* vacuum-separated ZrO2 (100) slab containing 6 cation layers and constructed from the monoclinic structure (space group P21/c), clean film held at +1.5% biaxial lattice strain: r2SCAN+rVV10 (remark: not checked against measurements) in-plane normal stress of the equally strained bulk along the 5.31 Å lattice vector (positive in tension) 6.24 GPa, σyy of the identically strained bulk (in-plane y ⊥ 5.31 Å lattice vector, tensile > 0) 4.78 GPa, magnitude of the in-plane shear stress along the 5.31 Å cell edge in the bulk crystal at the same strain 0.01 GPa, tensile (+) or compressive (−) surface stress along the cell's 5.31 Å axis -0.04 N/m, surface stress perpendicular to the 5.31 Å cell edge (tensile positive) -0.34 N/m, abs. shear surface stress (along the 5.31 Å cell axis) 0.00 N/m